According to r²SCAN, Br2Yb (Pnnm, no. 58) has a bulk modulus of 25 GPa. At the HSE06 level, HfMgPd2 (Fm-3m, no. 225) shows a bulk modulus of 135 GPa. According to PET-MAD-S 1.6 (machine-learned potential), CdCsLiSe2 (Cm, no. 8) has a bulk modulus of 22 GPa. According to GFN1-xTB (tight binding), Al4AsGa2P5 (P3m1, no. 156) has a bulk modulus of 59 GPa. At the PET-OMat-S (machine-learned potential) level, Mo2Ta (Fd-3m, no. 227) shows a bulk modulus of 220 GPa. At the PET-OMAD-S (machine-learned potential) level, Cu4GeSiTi3 (P-62c, no. 190) shows a bulk modulus of 144 GPa. According to PBEsol, V (Pm-3n, no. 223) has a bulk modulus of 196 GPa. Experiment gives V (bcc, Im-3m) a bulk modulus of 157 GPa (298 K). At the r²SCAN+D3(BJ) level, HfSe2 (Pa-3, no. 205) shows a bulk modulus of 99 GPa. At the LDA level, K2Se5 (C2/m) shows a bulk modulus of 30 GPa. At the MACE-MPA-0 (machine-learned potential) level, AsSc2Te (P63/mmc, no. 194) shows a bulk modulus of 71 GPa. According to PBEsol, CoNbRh2 (Ama2, no. 40) has a bulk modulus of 274 GPa. According to r²SCAN, AuW2 (C2/m, no. 12) has a bulk modulus of 242 GPa.